Bi<sub>2</sub>BaO<sub>6</sub> (P-31m, #162); an optimally tuned hybrid (PBE-based); tuned fraction of short-range exact exchange: 19.9 %; spread of the WF selected for tuning: 3.03 Å²
Zn<sub>4</sub>CdS<sub>5</sub> (Imm2, #44); an optimally tuned hybrid (PBE-based); tuned fraction of short-range exact exchange: 31.3 %; spread of the WF selected for tuning: 2.77 Å²
GaAl3N4 (Pm); an optimally tuned hybrid (PBE-based); tuned fraction of short-range exact exchange: 26.3 %; spread of the WF selected for tuning: 1.36 Å²
Ge3As2P (C2/m); an optimally tuned hybrid (PBE-based); tuned fraction of short-range exact exchange: 23.9 %; spread of the WF selected for tuning: 3.66 Å²
Zn<sub>2</sub>SrN<sub>2</sub> (P-3m1, #164); an optimally tuned hybrid (PBE-based); tuned fraction of short-range exact exchange: 15.8 %; spread of the WF selected for tuning: 2.63 Å²
chalcopyrite copper gallium sulfide; an optimally tuned hybrid (PBE-based); tuned fraction of short-range exact exchange: 24.9 %; spread of the WF selected for tuning: 3.65 Å²
arsenic triselenide (C2/m, #12); an optimally tuned hybrid (PBE-based); tuned fraction of short-range exact exchange: 20.6 %; spread of the WF selected for tuning: 3.89 Å²
Ga<sub>2</sub>Si<sub>2</sub>O<sub>7</sub> (P2<sub>1</sub>/c, #14); an optimally tuned hybrid (PBE-based); tuned fraction of short-range exact exchange: 34.1 %; spread of the WF selected for tuning: 0.87 Å²